We ran PBE0-D3(BJ)//ωB97X-D3(BJ) on the gas-phase dissociative electron attachment e⁻ + InMeF → InF + CH3⁻ (remark: not checked against measurements) and found that its thermodynamic threshold energy at 0 K is 0.62 eV.